Computed values

- clean Ru(0001), reaction Ru(tmm)(CO)3 → C7H5O3Ru* + H* (by C-H scission; Ru(tmm)(CO)3 = tricarbonyl(trimethylenemethane)ruthenium) at a full inhibitor layer of butanal (bound by butanal → C4H7O* + ½ H2; 3.8 per nm²), 1.57 nm² periodic slab, gas held at 10 Pa: transition-state theory on rev-vdW-DF2//r2SCAN+rVV10 (remark: not checked against measurements; assumes that the H is carried off; the inhibitors move aside, over an unknown barrier; with estimated vibrations) log10 of the net rate per site in s⁻¹, ignoring competing reactions (150 °C) -8.5, log10 of the net rate per site in s⁻¹, ignoring competing reactions (250 °C) -7.1, log10 of the net rate per site in s⁻¹, ignoring competing reactions (350 °C) -6.1
- amorphous In-Ga-Zn oxide (In:Ga:Zn = 1:1:4), defect-free: r2SCAN ΔSCF (remark: such values missed their lab check; a learned potential made the glass) change in the mean binding-energy difference O 1s less Ga 2p (relative to crystalline β-Ga2O3, mean over 4 quenched samples) -0.26 eV, change in the mean binding-energy difference O 1s less Ga 2p (relative to crystalline β-Ga2O3, lowest of 4 quenched samples) -0.42 eV, change in the mean binding-energy difference O 1s less Ga 2p (relative to crystalline β-Ga2O3, highest of 4 quenched samples) -0.17 eV, scatter (1σ) of the change in the mean binding-energy difference O 1s less Ga 2p (over 4 quenched samples) 0.12 eV, change in the mean binding-energy difference O 1s less In 3d (relative to crystalline In2O3, mean over 4 quenched samples) 0.15 eV, change in the mean binding-energy difference O 1s less In 3d (relative to crystalline In2O3, lowest of 4 quenched samples) 0.05 eV
- clean bixbyite In2O3(111) surface, surface In atom (bonded to 6 O; 0.8 Å below the surface's top heavy atom): r2SCAN on r2SCAN+rVV10 geometries Bader charge of In (ground state) 1.92 e, Bader charge of In (with the core hole, counting its charge) 2.36 e
- α-cristobalite SiO2(101) surface with a single-silanol density of 4.9 nm⁻², reaction O-Hf(MeCp)2(OMe)* + H → O-Hf(MeCp)2* + MeOH (ligand's removal by a hydrogen atom; following O-H* + Hf(MeCp)2Me(OMe) → O-Hf(MeCp)2(OMe)* + CH4; the grafted Hf is bonded to one O of the surface), slab model with a 1.63 nm² lateral cell: RPBE//r2SCAN+rVV10 (remark: not checked against measurements) reaction energy (from the separated reactants to the separated products) -0.63 eV
- monoclinic (P21/c) Hf0.5Zr0.5O2 with La on 6.25% of the cation sites, Al on 6.25% of the cation sites and compensating vacancies on 3.12% of the O sites, stress-free, one quasi-random Hf14Zr14La2Al2O62 cell: r2SCAN+rVV10 (remark: not checked against measurements) Hill bulk modulus 173 GPa, Hill shear modulus 84 GPa
- pristine MgO(100) surface, ligand transfer O* + NbF5 → O-NbF4* + F*, which hands F to a top Mg atom (originally bonded to 5 O), periodic surface cell, 1.41 nm² in area: RPBE//r2SCAN+rVV10 (remark: not checked against measurements; other bonds change too) reaction energy (from the separated reactants to the product, at the best site found) -2.35 eV
- elementary step (CH3)3CN* + * → CH3C(CH2)(CH3)N* + H* on Mo(321): rev-vdW-DF2 (remark: this method missed its lab check) activation barrier from the adsorbed reactant 0.80 eV
- gas-phase ion-pair formation e⁻ + MePO3H2 → CH3P(O)OH⁺ + OH⁻ + e⁻, parent molecule: methylphosphonic acid: PBE0-D3(BJ)//ωB97X-D3(BJ) (remark: not checked against measurements) thermochemical threshold energy at 0 K 10.96 eV
- a Ga dangling bond (backed by three N) near the interface of Si3N4 on the polar faces of Al0.25Ga0.75N, 0.6 Å into the Al0.25Ga0.75N from interface 1, the metal face, (0001), of Al0.25Ga0.75N against Si3N4: HISS (remark: one site in one model; shallow levels aren't counted; the defect moves or rebonds away from this site) stable charge with the Fermi level at the VBM of Al0.25Ga0.75N 1 e, stable charge with the Fermi level at the CBM of Al0.25Ga0.75N -1 e
- encounter complex in the gas-phase protolytic reaction of SiH2Cl2 with HN(CH3)2 yielding SiH2ClN(CH3)2 and HCl, spin-zero state: ωB97M-V//ωB97X-D3(BJ) (remark: not checked against measurements) enthalpy at 298 K relative to the separated reactants -37.7 kJ/mol
- tetragonal rutile stannic oxide, tantalum-for-tin substitution adjacent to a gallium-for-tin substitution (TaSn–GaSn), charge 0, atom: O with 1 Ta at 1.93 Å, 1 Sn at 2.08 Å and 1 Ga at 2.16 Å, 1.9 Å from the defect: HSE06 ΔSCF on r2SCAN geometries (remark: such values missed their lab check) core-level O 1s binding-energy shift (relative to the perfect crystal) -0.02 eV
- hydrogen interstitial (H_i) in a-In-Ga-Zn-O with In:Ga:Zn = 2:1:1, H bound to Zn/In at 1.69/1.91 Å, q = -1, no O closer to H than the one at 2.48 Å: r2SCAN meta-GGA (remark: a learned potential made the glass; this method's wavenumbers just missed their lab check) highest harmonic wavenumber of H 1497 cm-1, Bader charge of H -0.46 e
- a 5-layer stack of WSe2 in AbA BaB AbA BaB AbA stacking, sites lettered from the bottom, anions in capitals: r2SCAN+rVV10 (remark: not checked against measurements) interlayer binding energy (per interface) 22.53 meV/Å², electrostatic potential step (vacuum above minus below) 0.0 mV, out-of-plane 2D polarization (positive upward) 0.000 pC/m
- amorphous InGaZnO4 of low density (5.24 g/cm³), O atom (bonded to 2 Ga and 1 Zn; 3.18 Å from the defect) at interstitial H (charge -1; as H on metal; nearest metals Zn at 1.6 Å, Zn at 1.8 Å, Zn at 3.3 Å, Ga at 3.4 Å and Ga at 3.7 Å): LAK on r2SCAN geometries (remark: such values missed their lab check; a learned potential made the glass; usually not the lowest form at this charge) quadrupole coupling C_Q of ¹⁷O 4.54 MHz
- wz-AlN alloyed with As at an anion fraction of 4.17%, Al48N46As2 supercell, cell shape and volume relaxed to zero stress: DFT-LDA static permittivity perpendicular to c (at fixed strain) 8.57, static permittivity along c (at fixed strain) 10.43
- manganese segregated at the Cu(111)∥Al-terminated wz-AlN(0001) coincidence interface, one solute per 0.72 nm² of interface, lattice-matched at 13:9 surface cells with a 13.9° twist, mismatch strain of -2.2% and -2.2% taken up by AlN: DFT (PBEsol) (remark: the same calculation in r2SCAN missed its lab check; an idealized interface, with no sites tried inside the AlN; the host has moments that may be an artifact; the conductor would break within itself first) Rice-Wang change in the work of separation per solute atom (negative if embrittling) (solute on the Cu fracture surface) 0.13 eV
- silicon carbodiimide nitride (Si2CN4) (#41), boron at an interstitial site (B_i): r2SCAN with HSE06 band edges (remark: a lower state may be missing; a further charge may be stable) highest stable charge 3 e
- the gas-phase dissociation GaCl(NMe2)2⁻ → Ga(NMe2)2 + Cl⁻: ωB97M-V//ωB97X-D3(BJ) (remark: not checked against measurements) dissociation energy at 0 K 1.61 eV
- Au2Y (#139): r2SCAN + SOC (remark: not checked against measurements) electron-phonon coupling constant λ 0.242, transport electron-phonon coupling constant λ_tr (along a) 0.269, transport electron-phonon coupling constant λ_tr (along c) 0.220, logarithmic average phonon energy ω_log 9.13 meV
- aqueous conversion of [Zn(C2O4)(H2O)4] (octahedral, singlet, ligand bound by 2 carboxyl O) to [Zn(C2O4)(H2O)3] (trigonal bipyramidal, singlet, ligand bound by 2 carboxyl O), balanced by liquid water; ligand, in any protonation state: oxalate: ωB97M-V/SMD//B3LYP-D4 with no outer waters (remark: not checked against measurements) standard Gibbs energy change at 25 °C 1.7 kJ/mol
- La-doped rutile TiO2 with 2 La replacing Ti and 1 O vacancy per 16 formula units, space group P1, fully optimized lattice, most stable atomic arrangement found: DD-PBE0 on r2SCAN+rVV10 geometries (remark: not checked against measurements; the rutile cell is partly reconstructed; the rutile cell can't hold a distortion that may lower it) computed band gap 3.6 eV
- hydroxylated monoclinic HfO2(-111), with 2.3 terminal OH and 2.3 bridging OH per nm², band of the bend of OH bonded to Hf (one mode per cell) at the reacting site before the step (O)2HfCl2* + H2O → (O)2HfCl(OH)* + HCl (earlier: HfCl4 binds at O-H and loses Cl as HCl, then the grafted group loses Cl as HCl to another O-H), 1.3 nm² cell: rev-vdW-DF2 (remark: such values missed their lab check in r2SCAN+rVV10) harmonic wavenumber 664 cm-1
- free-standing Hf0.5Zr0.5O2 slab (parent phase: polar orthorhombic Pca21, orientation: (011), cation layers: 8), P ∥ c, alternating Hf/Zr planes, 1×2 cell, 3 adsorbed F⁻ (+ face) and 3 O → F (− face) per 75 Å²: r2SCAN+rVV10 (remark: the same calculation in HSE06 missed its lab check; the k-mesh can miss a band edge) ionisation energy (from the bulk band edge, polarization's positive face) 7.15 eV, ionisation energy (from the bulk band edge, polarization's negative face) 7.15 eV
- polar orthorhombic (Pca21) ZrO2 with Gd on 12.5% of the cation sites and compensating vacancies on 3.12% of the O sites, stress-free, one quasi-random Zr28Gd4O62 cell, single domain, axis 1 the long one and 3 along the polarization as counted from fluorite: HSE06 hybrid DFT (remark: not checked against measurements; a more distorted form of the stress-free polar phase is lower) piezoelectric constant e33 -0.80 C/m², piezoelectric constant e31 -0.72 C/m², piezoelectric constant e32 -1.05 C/m², piezoelectric constant e15 -0.05 C/m², piezoelectric constant e24 0.73 C/m²
- gas-phase dissociative ionization e⁻ + Rh(Me-amd)(CO) → Rh(Me-amd)⁺ + CO + 2 e⁻, Me-amd: N,N'-dimethylacetamidinato: PBE0-D3(BJ)//ωB97X-D3(BJ) (remark: not checked against measurements) thermochemical threshold energy at 0 K 8.69 eV
- adsorbed NH3 on bare Ir(111), coverage 0.98 × 10¹⁴ cm⁻², molecular state: RPBE (remark: the same calculation in r2SCAN+rVV10 missed its lab check) adsorption energy (negative if bound) -0.73 eV
- Pd3Si-terminated Fe2P-type Pd2Si(0001) / 7.4 Cl atoms per nm² / Pd3Si2-terminated Fe2P-type Pd2Si(0001) junction, bottom-to-top order, close-packed directions parallel, both leads aligned: r2SCAN meta-GGA (remark: an idealized interface) mean Bader charge of the interlayer's Cl atoms -0.57 e, shortest Cl-Si distance 2.11 Å, shortest Cl-Pd distance 2.49 Å
- gas-phase dissociative electron attachment e⁻ + SiCl2(OEt) → SiCl2 + OEt⁻: ωB97M-V//ωB97X-D3(BJ) (remark: not checked against measurements) thermochemical threshold energy at 0 K 1.29 eV
- lone rhodium adatom on suspended monolayer 1H-MoTe2 with a molybdenum monovacancy: rev-vdW-DF2 on r2SCAN+rVV10 geometries (remark: not checked against measurements; leaving the opening costs more) barrier to pass through the sheet from its deepest site 4.07 eV
- chlorine-terminated Si(001)-2×1 surface, reaction SiH4(g) + Cl* → H* + SiH3Cl(g) (exchange with a surface group; the two bonds swap partners) at a surface Si atom, slab model with a 2.36 nm² lateral cell: transition-state theory on r2SCAN+rVV10 (remark: not checked against measurements) log10 of the rate of crossing the barrier in s⁻¹ (from the gas at 1 Torr, per free site, 400 °C) -8.3, log10 of the rate of crossing the barrier in s⁻¹ (from the gas at 1 Torr, per free site, 600 °C) -5.7, log10 of the rate of crossing the barrier in s⁻¹ (from the gas at 1 Torr, per free site, 800 °C) -4.0, log10 of the rate of crossing the barrier in s⁻¹ (from the gas at 1 Torr, per free site, 1000 °C) -2.8
- gaseous AlH3(OMe2), name: (dimethyl ether)trihydridoaluminium: B2GP-PLYP-D3(BJ)//ωB97X-D3(BJ) (remark: not checked against measurements) vertical ionization energy 9.87 eV, adiabatic ionization energy 8.61 eV
- W(NtBu)2(NMe2)2 adsorbed on fluorinated α-Al2O3(0001), with 15.3 bridging F per nm², coverage 0.73 × 10¹⁴ cm⁻², molecular state: r2SCAN+rVV10 deformation energy of the surface 0.00 eV, deformation energy of the adsorbate 0.01 eV, interaction energy of the deformed adsorbate and surface -0.69 eV, nonlocal dispersion term of the adsorption energy -0.61 eV